DFT results

1. antiperovskite Ca3SnO (space group Pm-3m, No. 221): HSE magnetization M 0.00 μ_B/atom